Calculated properties

According to PET-MAD-S 1.6 (machine-learned potential), rhombohedral Zn5SSe2Te2 [R3m] has a volume of 24 Å³/atom.
At the r2SCAN+rVV10 level, Cu3Au-type NbIr3 shows a bulk modulus of 348 GPa.
According to PET-OMat-S+D3(BJ) (machine-learned potential), antifluorite Na2S [Fm-3m] (+1% biaxial strain in the (001) plane, other dimensions held) has an energy relative to the unstrained cell of 1.076 meV/atom and a mean in-plane stress, positive in tension of 0.739 GPa.
According to DFT-PBEsol, trigonal CoAuAl3 [P3m1] has a density of states within about 0.2 eV of the Fermi level of 0.231 states/eV per atom.
According to DFT-HSE06, cubic AuCo4GaS8 [F-43m] (P = 4 GPa) has a calculated band gap of 1.6 eV.
At the rev-vdW-DF2 level, monoclinic MoTiSe3Te [P21/m] (+0.5% strain applied along the [100] axis) shows a volume of 22 Å³/atom.
According to PET-OMat-S (machine-learned potential), hexagonal LiY2ZnIn2 [P-6m2] has a bulk modulus of 52 GPa.
At the DFT-PBE level, MoPt2 [Immm] shows a density of states within about 0.2 eV of the Fermi level of 0.595 states/eV per atom and a mean Fermi velocity of 5.426 10⁵ m/s.
At the DFT (LDA) level, FeB-type TiSi [Pnma] (+1% uniaxial strain along [010]) shows a volume of 14 Å³/atom.
At the DFT-PBEsol level, cubic Ga3AlN4 [P-43m] (-1% strain applied along the [111] axis) shows a lattice constant a of 4.457 Å, a density of 5.481 g/cm³, a mean distance to the nearest neighbour of 1.908 Å, a shortest distance from Ga to its first shell of neighbours of 1.937 Å, a longest distance from Ga to its first shell of neighbours of 1.945 Å and a mean transverse strain of 0.182 %.
At the r2SCAN+rVV10 level, monoclinic Ga4S3Te3 [C2/m] (cell parameters taken from As4S3Te3) shows a mean distance to the nearest neighbour of 2.501 Å and a mean distance from the Ga site to its first shell of neighbours of 2.602 Å.
According to GFN1-xTB (tight binding), orthorhombic BAl5As6 [Pmm2] has an elastic Debye temperature of 342.2 K.